Q: What does PBEsol give for triclinic Ru2Co3Ni5Ag6 (space group P1)?
A: The magnetic moment is 0.53 μ_B/atom.

Task: estimate the LDA result for the (100) surface of MoCr3Rh4 (space group I4/mmm) (3.7 Å film) (remark: not the ground state; doubtful: the run may have ended in a false, metastable or unconverged electronic or spin state).
Answer: magnetic moment 0.87 μ_B/atom

Task: estimate the HSE06 result for tetragonal MnPt4Ni5 (space group P4/m).
Answer: magnetic moment 1.03 μ_B/atom

Q: What does PBEsol give for the (001) surface of CoPt2 (space group Cmcm) (5.7 Å film)?
A: The magnetic moment is 0.90 μ_B/atom.

Q: What does LDA give for orthorhombic NpPt (space group Cmcm)?
A: The magnetic moment is 1.90 μ_B/atom.

Q: What does r2SCAN give for the (110) facet of tetragonal FeCu8 (space group I4/mmm) (slab thickness = 10.7 Å) (remark: not the ground state)?
A: The magnetic moment is 0.35 μ_B/atom.

Task: estimate the PBEsol result for cubic PuB12 (space group Fm-3m).
Answer: magnetic moment 0.32 μ_B/atom

Q: What does PBEsol give for the (110) facet of tetragonal Ti4MnIr (space group P4/mmm) (slab thickness = 8.5 Å)?
A: The magnetic moment is 0.00 μ_B/atom.

Task: estimate the PBEsol result for tetragonal Cu2CoBr4 (space group I-42m).
Answer: magnetic moment 0.43 μ_B/atom

Q: What does PBEsol give for the (101) facet of tetragonal ordered Hf0.5Ti1.5Mn (space group P4/mmm) (slab thickness = 11.4 Å)?
A: The magnetic moment is 0.14 μ_B/atom.

Q: What does r2SCAN give for a (010) film of NiV2Se4 (about 8 Å thick, with S for the outermost Se) (remark: doubtful)?
A: The magnetic moment is 0.38 μ_B/atom.

Q: What does r2SCAN+rVV10 give for the (11-20) facet of trigonal CoPbO6At (space group P312) (slab thickness = 7.8 Å)?
A: The magnetic moment is 0.15 μ_B/atom.

Task: estimate the r2SCAN result for a nanosheet of monoclinic HfVS2Te2 (space group P2/m) (2-layer).
Answer: magnetic moment 0.21 μ_B/atom

Q: What does PBEsol give for the (100) facet of tetragonal Np2Pt2In (space group P4/mbm) (slab thickness = 3.8 Å)?
A: The magnetic moment is 1.70 μ_B/atom.

Task: estimate the HSE06 result for a (0001) film of CoPd (about 8 Å thick ({111} on the underlying cubic axes), with Pt for the outermost Pd) (remark: doubtful: the run may have ended in a false, metastable or unconverged electronic or spin state).
Answer: magnetic moment 1.13 μ_B/atom

Task: estimate the r2SCAN result for the (100) facet of tetragonal USiS (space group P4/nmm) (slab thickness = 3.7 Å).
Answer: magnetic moment 0.88 μ_B/atom

Task: estimate the PBEsol result for tetragonal CaLaCo4As4 (space group P4/mmm).
Answer: magnetic moment 0.27 μ_B/atom

Task: estimate the r2SCAN+D3(BJ) result for Ba2CaRuO6 (space group Fm-3m) (remark: not the ground state).
Answer: magnetic moment 0.20 μ_B/atom

Task: estimate the r2SCAN+D3(BJ)-ATM result for the (11-20) facet of hexagonal Zr2VC (space group P6_3/mmc) (slab thickness = 4.8 Å) (remark: doubtful).
Answer: magnetic moment 0.06 μ_B/atom

Task: estimate the r2SCAN result for tetragonal V2Co5Ni (space group I4/mmm) (remark: doubtful).
Answer: magnetic moment 0.34 μ_B/atom

Q: What does r2SCAN-L give for the (001) surface of Al2VO5 (space group Cmcm) (14.3 Å film)?
A: The magnetic moment is 0.12 μ_B/atom.

Task: estimate the r2SCAN result for the (110) facet of tetragonal RhCo (space group P4mm) (slab thickness = 5.5 Å).
Answer: magnetic moment 1.47 μ_B/atom

Task: estimate the LDA result for the (001) surface of NiBi2O6 (space group P42/mnm) (19.5 Å film).
Answer: magnetic moment 0.07 μ_B/atom

Q: What does r2SCAN give for the (010) facet of monoclinic NbMoAl6 (space group C2/m) (slab thickness = 7.7 Å)?
A: The magnetic moment is 0.04 μ_B/atom.